Calculated properties

We ran harmonic transition-state theory on optB88-vdW//rev-vdW-DF2 on CCCHO* + O* -> CCCO* + OH* on Rh (100) (remark: the same calculation in rev-vdW-DF2 missed its lab check on barriers) and found that its log₁₀(k$_{1}$/s⁻¹), forward step, per site with θ = 1 for each adsorbed reactant, T = 200 °C is 0.6, its log₁₀(k$_{1}$/s⁻¹), forward step, per site with θ = 1 for each adsorbed reactant, T = 300 °C is 3.0, its log₁₀(k$_{1}$/s⁻¹), forward step, per site with θ = 1 for each adsorbed reactant, T = 400 °C is 4.6 and its base-10 logarithm of the per-site reverse rate constant in s⁻¹ at 300 °C and unit coverages is 2.6.
We ran harmonic transition-state theory on optB88-vdW//rev-vdW-DF2 on the reaction Ru(EtCp)(dmpd)* → Ru(CH3C(CH)CHC(CH2)CH3)(EtCp)* + H* on Ru(10-15) precovered with 11.8 H per nm² (1.69 nm² cell, dmpd: 2,4-dimethylpentadienyl) (remark: the same calculation in rev-vdW-DF2 missed its lab check on clean surfaces' barriers; may be too fast, as any rise to the separated fragments isn't counted) and found that its base-10 logarithm of the forward reaction rate constant in s⁻¹ at 200 °C is 10.8, its base-10 logarithm of the forward reaction rate constant in s⁻¹ at 300 °C is 11.3, its base-10 logarithm of the forward reaction rate constant in s⁻¹ at 400 °C is 11.7 and its log10(s$_{r}$) at 300 °C, with s$_{r}$ the reactive sticking coefficient without blocking by the layer is 0.0.